First-principles data

| crystal | space group | case | functional | remark | electron affinity (EA) [eV] |
|---|---|---|---|---|---|
| Cl1 Cs1 H1 O1 Rb1 | #8 | (010) facet, 12.9 Å thick film | N12 | - | 1.63 |
| Mg2 Pb2 S5 Sn1 | #166 | (11-20) facet, 5.9 Å thick film | TASK | - | 3.26 |
| In1 Se3 Y1 | #160 | 2D sheet, 1L | HISS | doubtful | 4.16 |
| Ba1 Sn2 Te3 | #2 | (010) facet, 20.9 Å thick film | LDA | - | 4.84 |
| Bi1 Sc1 Te3 | - | neutral scandium on the bismuth site (Sc<sub>Bi</sub>) in a sheet, periodic cell with 35 atoms | r2SCAN+D3(BJ)-ATM | doubtful | 4.62 |
| Ba2 Bi2 Mg1 | #36 | (110) facet, 9.6 Å thick film | HSE06 | - | 2.10 |
| Fr1 Lu1 Se2 | - | (11-20)-oriented slab, about 8 Å thick, orientation given in the ordered crystal's axes, with rubidium in place of the outermost francium | HSE06 | - | 2.08 |
| Bi2InS4Cl | C2/m | (010) surface, 9.7 Å film | LDA | - | 4.43 |
| Ga1 In5 P6 | #5 | (100) facet, 18.5 Å thick film | PBEsol | - | 4.15 |
| ordered ZnSe<sub>0.5</sub>Te<sub>0.5</sub> | #8 | (010) facet, 4.1 Å thick film | HSE06 | - | 2.85 |
| Hf1 S1 Se3 Zr1 | - | neutral zirconium vacancy (V<sub>Zr</sub>) in a sheet, periodic cell with 48 atoms | HISS | doubtful | 4.80 |
| As1 Ca1 Zn1 | #12 | (010) facet, 12.6 Å thick film | PBEsol | - | 2.98 |
| Ca2 Mn1 O4 | - | (010)-oriented slab, roughly 14 angstroms thick, using the ordered phase's crystallographic axes | LDA | - | 3.45 |
| SnGe3 | I-42d | (110) surface, 8.3 Å film, hydrogen-capped | HSE06 | - | 3.31 |
| Au1 Cs1 S1 Se2 | #15 | (001) facet, 3.5 Å thick film | r2SCAN | - | 2.71 |
| Ac1 B1 Li2 S4 | #121 | (100) facet, 15.8 Å thick film | PBEsol | - | 4.21 |